DFT results

Formula  System  Method  Remark  Result
gas-phase reaction SnI4 + HF → SnFI3 + HI  -  PBE0-D3(BJ)  not checked against measurements; the barrier from the reactants' complex may be much higher  one-step barrier height in enthalpy at 298 K with respect to the free reactants 85.4 kJ mol⁻¹; entropy of the transition state relative to the separated reactants at 298 K and 1 bar, single step -125 J/(mol K)
reaction of CrO$_2$Cl$_2$ with Si$_2$H$_6$ to form CrO$_2$(SiH$_3$)Cl and SiH$_3$Cl in the gas phase  -  CCSD(T)//ωB97X-D3(BJ)  not checked against measurements; its basis overbinds saddles with such heavy atoms, so the barrier is probably too low  ΔH‡(298 K) relative to separated reactants on the singlet surface 130.7 kJ mol⁻¹
gas-phase reaction Ru(C2H5)Cp(CO)2 + SiF(OSiH3)3 → RuCpF(CO)2 + Si(OSiH3)3(CH2CH3)  second reactant: a molecular model of a fluoride; surface modeled: silica  PBE0-D3(BJ)//ωB97X-D3(BJ)  not checked against measurements; part of the path wasn't followed, so the barrier may be higher  ΔH‡(298 K) relative to separated reactants on the singlet surface 196.0 kJ mol⁻¹
gas-phase reaction AlH2Ph → AlH + C6H6  -  PBE0-D3(BJ)  not checked against measurements  ΔH‡ (298 K), one step 279.2 kJ mol⁻¹; one-step entropy change on activation at 298 K and 1 bar 11 J/(mol K)
gas-phase conversion of TaF$_5$ to Ta(CH$_3$O)F$_4$ via protonolysis by CH$_3$OH with release of HF  -  CCSD(T)//ωB97X-D3(BJ)  the same calculation in ωB97M-V missed its lab check on activation energies; the saddle lies below the separated products; its basis overbinds saddles with such heavy atoms, so the barrier is probably too low  ΔH‡(298 K) relative to separated reactants on the singlet surface -16.0 kJ mol⁻¹
gas-phase reaction Al(C2H5)2(dmap) → Al(CH3N(CH3)CHCH(CH3)O)(C2H5) + C2H6  dmap: 1-dimethylamino-2-propoxide  ωB97M-V//PBE0-D3(BJ)  this method missed its lab check on main-group barriers  enthalpy of activation at 298 K for a single step 252.4 kJ mol⁻¹
gas-phase reaction In(nPr)3 → InH(nPr)2 + propene  -  CCSD(T)//PBE0-D3(BJ)  not checked against measurements  ΔH‡ (298 K), one step 141.8 kJ mol⁻¹
gas-phase reaction GaH3 + HF → GaH2F + H2  -  CCSD(T)//PBE0-D3(BJ)  not checked against measurements; the barrier from the reactants' complex may be much higher  one-step barrier height in enthalpy at 298 K with respect to the free reactants 23.6 kJ mol⁻¹
vapor-phase conversion of PtCl2(CO) into PtH(CH3)Cl2(CO) via CH4 oxidative addition  -  PW6B95-D3(BJ)//ωB97X-D3(BJ)  the same calculation in ωB97M-V missed its lab check on activation energies  ΔH‡(298 K) relative to separated reactants on the singlet surface 55.8 kJ mol⁻¹
gas-phase abstraction reaction of H atoms with SnCl$_2$ to give SnCl and HCl  -  CCSD(T)//ωB97X-D3(BJ)  the same calculation in ωB97M-V missed its lab check on activation energies; its basis overbinds saddles with such heavy atoms, so the barrier is probably too low  doublet TS enthalpy relative to isolated reactants (T = 298 K) -8.2 kJ mol⁻¹
gas-phase reaction SiH3(NHMe) → SiH4 + HN=CH2  -  r2SCAN-D4//PBE0-D3(BJ)  not checked against measurements  ΔH‡ (298 K), one step 317.2 kJ mol⁻¹
gas-phase reaction MoOCl4 + Si(OH)(OSiH3)3 → MoO(OSi(OSiH3)3)Cl3 + HCl  second reactant: a molecular model of a lone silanol; surface modeled: silica  r2SCAN-D4//ωB97X-D3(BJ)  not checked against measurements  ΔH‡(298 K) relative to separated reactants on the singlet surface -2.0 kJ mol⁻¹
gas-phase reaction GaH2(OMe) → GaH3 + HCHO  -  r2SCAN-D4//PBE0-D3(BJ)  not checked against measurements; the saddle lies below the separated products  ΔH‡ (298 K), one step 133.0 kJ mol⁻¹
the gas-phase ligand exchange Al(CH3)2Cl + SiCl4 → Al(CH3)Cl2 + SiCl3CH3  -  PBE0-D3(BJ)//ωB97X-D3(BJ)  not checked against measurements  ΔH‡(298 K) relative to separated reactants on the singlet surface 76.3 kJ mol⁻¹
the gas-phase ligand exchange Si(CH3)3(N(CH3)2) + AlH3 → SiH(CH3)3 + AlH2(N(CH3)2)  -  PW6B95-D3(BJ)//ωB97X-D3(BJ)  not checked against measurements  ΔH‡(298 K) relative to separated reactants on the singlet surface -25.6 kJ mol⁻¹
gas-phase reaction WF6 + SiH(OSiH3)3 → W(Si(OSiH3)3)F5 + HF  second reactant: a molecular model of a hydride; surface modeled: silica  PBE0-D3(BJ)//ωB97X-D3(BJ)  not checked against measurements  ΔH‡(298 K) relative to separated reactants on the singlet surface 198.7 kJ mol⁻¹
addition channel of the gas-phase CrO$_2$Cl$_2$ + H$_2$ reaction leading to Cr(OH)$_2$Cl$_2$  -  PW6B95-D3(BJ)//ωB97X-D3(BJ)  not checked against measurements  ΔH‡(298 K) relative to separated reactants on the singlet surface 123.1 kJ mol⁻¹
gas-phase reaction AlHMe2 + H2O → AlHMe(OH) + CH4  -  ωB97M(2)//PBE0-D3(BJ)  not checked against measurements; the reactants first form a complex; the barrier from the reactants' complex may be much higher  one-step barrier height in enthalpy at 298 K with respect to the free reactants -8.1 kJ mol⁻¹
gas-phase reaction SiF3(OMe) → SiHF3 + HCHO  -  ωB97M-V//PBE0-D3(BJ)  not checked against measurements  ΔH‡ (298 K), one step 334.0 kJ mol⁻¹; Gibbs activation energy of the one-step reaction at 298 K and 1 bar 338 kJ mol⁻¹; Gibbs activation energy of the one-step reaction at 500 K and 1 bar 340 kJ mol⁻¹; Gibbs activation energy of the one-step reaction at 700 K and 1 bar 342 kJ mol⁻¹
the gas-phase ligand exchange Pt(MeCp)(CH3)3 + Zn(C2H5)2 → Pt(C2H5)(MeCp)(CH3)2 + Zn(C2H5)(CH3)  -  r2SCAN-D4//ωB97X-D3(BJ)  not checked against measurements; a far lower saddle may exist  ΔH‡(298 K) relative to separated reactants on the singlet surface 145.4 kJ mol⁻¹
the gas-phase reaction As(OtBu)3 + NH3 → As(NH2)(OtBu)2 + tBuOH  -  r2SCAN-D4//PBE0-D3(BJ)  not checked against measurements; the barrier from the reactants' complex may be much higher  one-step barrier height in enthalpy at 298 K with respect to the free reactants 135.6 kJ mol⁻¹
the gas-phase reaction B(iPr)Cl2 → BHCl2 + propene  -  CCSD(T)//PBE0-D3(BJ)  the same calculation in ωB97M-V missed its lab check  ΔH‡ (298 K), one step 176.4 kJ mol⁻¹
gas-phase reaction HfCp2Cl2 + Si(OH)3(Si(OH)3) → Hf(Si(OH)3)Cp2Cl + SiCl(OH)3  second reactant: a molecular model of an oxygen vacancy, which is an Si-Si bond; surface modeled: silica  r2SCAN-D4//ωB97X-D3(BJ)  not checked against measurements; another of the model's groups binds in the highest saddle, which may lie too low  ΔH‡(298 K) relative to separated reactants on the singlet surface 112.3 kJ mol⁻¹
the gas-phase abstraction NbF5 + CH3 → NbF4 + CH3F  -  PW6B95-D3(BJ)//ωB97X-D3(BJ)  the same calculation in ωB97M-V missed its lab check on activation energies  doublet TS enthalpy relative to isolated reactants (T = 298 K) 80.2 kJ mol⁻¹
the gas-phase reaction Y(NHMe)3 → YH(NHMe)2 + HN=CH2  -  CCSD(T)//PBE0-D3(BJ)  not checked against measurements; the saddle lies below the separated products  ΔH‡ (298 K), one step 113.7 kJ mol⁻¹
protonolysis channel of the gas-phase TaF5 + (CH3)2NNH2 reaction leading to Ta(CH3N(CH3)NH)F4 + HF  -  r2SCAN-D4//ωB97X-D3(BJ)  the same calculation in ωB97M-V missed its lab check on activation energies; the saddle lies below the separated products  ΔH‡(298 K) relative to separated reactants on the singlet surface -10.2 kJ mol⁻¹
vapor-phase conversion of HfCl$_4$ and SiH(CH$_3$)$_3$ into HfHCl$_3$ and SiCl(CH$_3$)$_3$ by exchange of ligands  -  CCSD(T)//ωB97X-D3(BJ)  not checked against measurements; its basis overbinds saddles with such heavy atoms, so the barrier is probably too low  ΔH‡(298 K) relative to separated reactants on the singlet surface 96.6 kJ mol⁻¹
reaction of SiHCl$_3$ with SiH$_2$Cl$_2$ to form SiHCl$_2$SiHCl$_2$ and HCl in the gas phase  -  PW6B95-D3(BJ)//ωB97X-D3(BJ)  not checked against measurements  ΔH‡(298 K) relative to separated reactants on the singlet surface 248.7 kJ mol⁻¹
gas-phase reaction AsH2(OiPr) → AsH + iPrOH  -  ωB97M-V//PBE0-D3(BJ)  not checked against measurements; the products need a change of spin  ΔH‡ (298 K), one step 208.4 kJ mol⁻¹; Gibbs activation energy of the one-step reaction at 298 K and 1 bar 208 kJ mol⁻¹; Gibbs activation energy of the one-step reaction at 500 K and 1 bar 208 kJ mol⁻¹; Gibbs activation energy of the one-step reaction at 700 K and 1 bar 208 kJ mol⁻¹
gas-phase reaction GaH2(CF3) → GaH + CHF3  -  ωB97M(2)//PBE0-D3(BJ)  not checked against measurements  ΔH‡ (298 K), one step 261.3 kJ mol⁻¹
gas-phase reaction MoCl5 + Si(NH2)4 → Mo(NH2)Cl4 + SiCl(NH2)3  second reactant: a molecular model of an amino group; surface modeled: silicon nitride  ωB97M-V//ωB97X-D3(BJ)  not checked against measurements; a lower saddle may exist  doublet TS enthalpy relative to isolated reactants (T = 298 K) -7.1 kJ mol⁻¹
gas-phase reaction Mo(CO)5 + HOSiH2OSiH2OH → MoH(OSiH2OSiH2OH)(CO)5  second reactant: a molecular model of a pair of neighbouring silanols; surface modeled: silica  PBE0-D3(BJ)//ωB97X-D3(BJ)  not checked against measurements; a proton relay through the neighboring OH wasn't searched, and can be far lower  ΔH‡(298 K) relative to separated reactants on the singlet surface 74.0 kJ mol⁻¹